DFT results

## intermetallic CaCu4Tl (F-43m)
MACE-MPA-0 (machine-learned potential) results
longitudinal wave speed c_L in a polycrystal: 3.668 km s⁻¹
v_t (polycrystal): 1.937 km s⁻¹
elastic-constant Debye temperature T_D: 253.8 K

## sodium titanium tungsten nitride (Na2TiWN4) (I-4)
HSE results
highest zone-center phonon frequency of the computed cell: 1022 1/cm

## In3 Na1 P2 Te2 (P-4m2)
PET-OMAD-S (machine-learned potential) results
lowest zone-center optical phonon frequency (negative if imaginary): 23.77 1/cm

## MgHgSn2As3P (P1)
r²SCAN results
calculated lowest direct band-gap energy E_dir: 0.331 eV

## intermetallic YPt2Pd (P4/mmm)
PET-OMat-S (machine-learned potential) results
isotropic shear modulus μ (Hill approximation): 63.38 GPa
Hill Young's modulus E_H: 166.9 GPa
stiffness matrix element C11: 206.9 GPa
stiffness matrix element C12: 122.2 GPa
stiffness matrix element C13: 122.9 GPa
stiffness matrix element C33: 218.2 GPa

## TiSi2C3 (P3m1), -0.5% biaxial strain in the (10-10) plane
rSCAN results
ΔE vs. the undeformed cell: 0.867 meV atom⁻¹
direction-averaged in-plane stress σ_ip (positive for tension): -2.339 GPa

## As2 Nb1 Si2 Zr1 (P4mm), in the TiNbSi2As2 lattice
r²SCAN results
mean nearest-neighbor separation: 2.596 angstrom
⟨d⟩ from the Zr site to its 9 NNs: 2.719 angstrom

## Al1 H1 P1 Rb1 (P63mc), (0001) biaxial strain, ε = -3%
HSE results
remark: without LO-TO splitting
highest Γ-point phonon frequency: 1710 1/cm

## intermetallic YZn2Ga (Amm2)
SOGGA results
density of states within about 0.2 eV of the Fermi energy: 0.346 states/eV per atom

## silicon(IV) selenide (SiSe2) (P-3m1)
r²SCAN+D3(BJ) results
a-axis length: 3.478 angstrom
unit cell dimension c: 6.155 angstrom
theoretical density: 4.791 g cm⁻³
mean nearest-neighbor separation: 2.459 angstrom
mean Se–neighbor distance (3 nearest neighbors): 2.459 angstrom
measured: SiSe2 (Ibam): density 3.65 g/cm³

## beryllium mercury sulfide (BeHgS2) (I-42d)
HISS+SOC results
calculated lowest direct band-gap energy E_dir: 2.943 eV

## yttrium titanium niobium silicide (Y2TiNbSi2) (P-4m2)
r²SCAN results
formation enthalpy: -0.7 eV atom⁻¹

## Au2Pd2In (C2/m)
GGA-PBEsol results
remark: without LO-TO splitting
highest Γ-point phonon frequency: 164 1/cm

## Ge3 Pb2 Si1 (Cm)
r²SCAN results
density of states within about 0.2 eV of the Fermi energy: 0.082 states/eV per atom

## Ag2 Ga2 Ge1 O6 (C2/m)
r²SCAN results
remark: without LO-TO splitting
highest Γ-point phonon frequency: 672 1/cm

## rubidium magnesium copper selenide (RbMgCuSe2) (Cmme)
r²SCAN results
remark: doubtful
effective mass of electrons: 0.35 m₀

## intermetallic Ti2MoGa (P4/mmm)
GGA-PBEsol results
elastic-constant Debye temperature T_D: 395.6 K

## Ag4 S3 Se5 Si2 Zn2 (P1)
r²SCAN results
K_0: 59 GPa

## cubic cadmium peroxide, (110) biaxial strain, ε = -3.6%
r²SCAN+D3(BJ) results
ΔE vs. the undeformed cell: 16.37 meV atom⁻¹
direction-averaged in-plane stress σ_ip (positive for tension): -5.826 GPa

## tantalum palladium sulfide (TaPdS2) (R-3m)
GGA-PBEsol results
product of resistivity and electron mean free path, averaged over directions: 21.83 10⁻¹⁶ Ω m²
in-plane ρλ product: 17.11 10⁻¹⁶ Ω m²
ρλ along the c-axis: 48.71 10⁻¹⁶ Ω m²
Poisson's ratio (Voigt–Reuss–Hill average): 0.321
longitudinal wave speed c_L in a polycrystal: 4.801 km s⁻¹
v_t (polycrystal): 2.463 km s⁻¹

## silver indium disulfide (AgInS2) (Pmn21)
rev-vdW-DF2 results
formation enthalpy: -0.4 eV atom⁻¹

## magnesium zinc oxide (MgZn5O6) (P-3m1), [0001] axis strained uniaxially by +1%
r²SCAN+D4 results
total (electronic + ionic) dielectric constant: 21

## scandium titanium indium nitride (Sc2TiInN) (P4/mmm)
optB88-vdW results
density of states within about 0.4 eV of the Fermi energy: 0.722 states/eV per atom

## potassium lead tin phosphide (K2PbSnP2) (P3m1)
HSE results
calculated lowest direct band-gap energy E_dir: 1.100 eV

## Pb4 S2 Se1 Te1 (I-4m2)
GGA-PBEsol results
lowest zone-center optical phonon frequency (negative if imaginary): -37.28 1/cm

## NaCl-type lanthanum monoxide, (001) biaxial strain, ε = -3%
LAK results
density of states within about 0.2 eV of the Fermi energy: 0.492 states/eV per atom
average v_F: 7.198 10⁵ m/s
ΔE vs. the undeformed cell: 29.58 meV atom⁻¹
direction-averaged in-plane stress σ_ip (positive for tension): -9.764 GPa

## hcp aluminium (P63/mmc), [0001] axis strained uniaxially by -0.8%
HSE results
remark: without LO-TO splitting
highest Γ-point phonon frequency: 316 1/cm

## Ca4 Se5 Sr2 Te1 (C2)
HSE results
lowest zone-center optical phonon frequency (negative if imaginary): 82.32 1/cm

## cesium niobium iodide (CsNbI6) (R-3m)
r²SCAN results
theoretical density: 4.087 g cm⁻³
mean nearest-neighbor separation: 2.983 angstrom
a-axis length: 8.000 angstrom
unit cell dimension c: 21.71 angstrom
mean first-shell distance ⟨R⟩ for the I site: 2.769 angstrom

## anatase TiO2 (I41/amd), +0.8% biaxial strain in the (001) plane
GGA-PBEsol results
ΔE vs. the undeformed cell: 1.199 meV atom⁻¹
direction-averaged in-plane stress σ_ip (positive for tension): 2.292 GPa

## scandium indium nitride (Sc3InN4) (Cmmm), (001) biaxial strain, ε = +4.5%
LDA results
ΔE vs. the undeformed cell: 61.32 meV atom⁻¹
direction-averaged in-plane stress σ_ip (positive for tension): 18.34 GPa

## MgHfN2 (Pnma)
r²SCAN results
calculated band gap E_g: 2.0 eV